With PET-OMAD-S (machine-learned potential), we obtain for ordered AlP0.5As0.5 in P-6m2 a shear modulus (Hill average) of 28.38 GPa, a Young's modulus (Hill average) of 77.04 GPa, an elastic constant C11 of 132.6 GPa, an elastic constant C12 of 67.94 GPa, an elastic constant C13 of 66.23 GPa and an elastic constant C33 of 143.8 GPa. Calculations on the Mg2Zn2Al(1 0 0) surface in P4/mbm (13.2 Å thick layer) with HSEsol yield a calculated band gap of 0.00 eV. Calculations on substitutional W on the Fe site in Heusler Co2FeSi (1-in-8 replacement) with DFT-PBEsol yield a density of states within about 0.4 eV of the Fermi level of 1.123 states/eV per atom, a net spin moment of the cell of 39.63 μB and a largest spin moment on one atom of 2.713 μB. With DFT (LDA), we obtain for ordered Sc0.25In0.5Al0.25N in Pm a mean electron mass of 0.24 electron masses. Calculations on substitutional Pt on the Ca site in calcium stannate in R-3 (1-in-6 replacement) with optB86b-vdW (remark: doubtful: it includes the strain energy of another functional's geometry) yield a substitution energy of 8.30 eV. With vdW-DF-cx, we obtain for the NbWPd2Si2(0 1 0) surface in P21/m (7.4 Å thick layer) a density of states within about 0.2 eV of the Fermi level of 0.689 states/eV per atom. With DFT (r2SCAN), we obtain for the NiAs-type cobalt monoantimonide(11-20) surface (5.7 Å thick layer) (remark: doubtful) a net moment of 0.31 μB per atom. With r²SCAN+SOC, we obtain for a neutral Ti antisite on the Pt site in TiIrPt2 in P4/mmm (32-atom supercell, elemental reference states) a defect formation energy of -0.52 eV. With DFT-PBEsol, we obtain for Nb8Ni3Pt in C2/m a density of states within about 0.4 eV of the Fermi level of 0.826 states/eV per atom, a shear modulus (Hill average) of 70.21 GPa, a Young's modulus (Hill average) of 189.0 GPa, a highest zone-centre vibration of the computed cell of 260.8 cm⁻¹, an energy of mixing from Nb2Pt and Nb2Ni in the Fmmm structure of 0.462 meV/atom and a Poisson's ratio (Hill average) of 0.346. With DFT (r2SCAN), we obtain for a neutral K vacancy (site 2 of 2) in K3CoN6O12 in Fm-3 (44-atom cell) a net spin moment of the cell of 1 μB and a largest spin moment on one atom of 0.052 μB. With optB88-vdW, we obtain for SnPt2Se6 in P-31m a hole mass (harmonic mean over directions) of 0.347 m_e. Calculations on a neutral S vacancy (site 2 of 2) in La6RhP2S3 in C2/m (36-atom cell) with DFT-PBEsol yield a density of states within about 0.4 eV of the Fermi level of 0.560 states/eV per atom. Calculations on a (010) film of Ti2Al (about 9 Å thick, with Ga for the outermost Al) with DFT-PBEsol yield a mean distance to the nearest neighbour of 2.729 Å, a height between the outermost atoms of 6.724 Å and a distance from a replaced site to the nearest atom of the rest of the film of 2.712 Å. Calculations on substitutional Re on the Pt site in A15 Cr3Pt (Re doping level: 25%) with DFT (LDA) yield a density of states within about 0.4 eV of the Fermi level of 1.297 states/eV per atom. With hybrid DFT (HSE06), we obtain for SrAuAs in P-6m2 a density of states within about 0.4 eV of the Fermi level of 0.077 states/eV per atom. With hybrid DFT (HSE06), we obtain for the neutral Li interstitial in sodium lanthanum titanate in Pmn21 (simulation box of 40 atoms) (remark: doubtful) a net spin moment of the cell of 0.250 μB and a largest spin moment on one atom of 0.034 μB. Calculations on YCu3Ga2 in P63/mmc with PET-OMAD-S (machine-learned potential) yield an elastic constant C44 of 37.48 GPa, a Poisson's ratio (Hill average) of 0.335, a longitudinal speed of sound in a polycrystal of 4.392 km/s, a transverse speed of sound in a polycrystal of 2.186 km/s and an elastic Debye temperature of 292.0 K. With PBEsol+SOC, we obtain for the (100) surface of SrMoNiP2 in I-4m2 (3.9 Å film) a net moment of 0.36 μB per atom. With MACE-MPA-0 (machine-learned potential), we obtain for substitutional Mo on the Zr site (8-fold site) in Mn5Si3-type Zr5Si3 (1-in-20 replacement) a substitution energy of 0.44 eV. Calculations on a (110) film of Sc2RuSn (about 9 Å thick (on the ordered crystal's own axes), with Fe for the outermost Ru) with hybrid DFT (HSE06) yield a net moment of 0.32 μB per atom. With DFT-PBEsol, we obtain for substitutional P on the Se site in Ge3SSeTe in Cm (1-in-4 replacement) a lattice constant a of 7.030 Å, a lattice constant b of 3.882 Å, a lattice constant c of 9.588 Å, a mean distance from the doped site to its 6 nearest neighbours of 2.649 Å and a change in volume per atom of -2.603 %. Calculations on a (101) film of Hf3Ru2Pd (about 12 Å thick ({310} on the underlying cubic axes), with Fe for the outermost Ru) with hybrid DFT (HSE06) yield a density of states within about 0.2 eV of the Fermi level of 0.456 states/eV per atom, a spin polarisation near the Fermi level of 15.02 % and a largest spin moment on one atom of 2.260 μB. With DFT (LDA), we obtain for the (10-10) surface of CaAg2Ga in R-3m (6.5 Å film) (remark: doubtful: it includes the strain energy of another functional's geometry) a surface energy of 1.00 J/m². With rev-vdW-DF2, we obtain for a neutral C vacancy (next to 6 Ti) in HfTi2C2N in P3m1 (54-atom cell) a density of states within about 0.4 eV of the Fermi level of 0.247 states/eV per atom.